Sb2AlP2As (space group P3m1), on the lattice of In2AlP2As
functional: r²SCAN
calculated energy gap: 0.00 eV

Al$_{3}$Ga$_{3}$NAs$_{5}$ (space group Pmm2, no. 25), +1.6% (001) biaxial strain, out-of-plane dimension fixed
functional: optB88-vdW
calculated energy gap: 0.46 eV

ZrHfPb$_{2}$O$_{6}$ (space group P4/mmm, no. 123)
functional: GGA-PBE
calculated energy gap: 2.36 eV

V2CN (space group P4/mmm)
functional: GGA-PBE
calculated energy gap: 0.00 eV

sulphur (space group P3$_{1}$21, no. 152), under biaxial strain of +0.75% in the (0001) plane
functional: HSE06@PBE
calculated energy gap: 2.82 eV
lab value: unstrained S (Fddd): band gap 2.6 eV (300 K)

Co2Si (space group Pnma), no spin
functional: GGA-PBE
calculated energy gap: 0.00 eV
lab value: Co2Si (Pnma): band gap 0 eV (metallic, no gap)

Mo2Si5C7 (space group R3m), +1% biaxial strain in the (0001) plane
functional: GFN1-xTB (tight binding)
calculated energy gap: 0.00 eV

InGaO$_{3}$ (space group R$\bar{3}$, no. 148), at the lattice parameters of ScInO$_{3}$
functional: GGA-PBEsol
calculated energy gap: 0.99 eV
lab value: unstrained InGaO3 (β-Ga2O3 type, C2/m): band gap 3.3 eV (approximate)

ZrSi$_{5}$N$_{8}$ (space group I$\bar{4}$, no. 82)
functional: GFN1-xTB (tight binding)
calculated energy gap: 1.85 eV

cubic calcium zirconium oxide (space group Pm$\bar{3}$m, no. 221)
functional: HSE06@PBE
calculated energy gap: 5.27 eV

Ru2RhCoAl4 (space group P4/mmm)
functional: r²SCAN
calculated energy gap: 0.00 eV

cesium lead tribromide (space group Amm2, no. 38)
functional: SCAN
calculated energy gap: 2.02 eV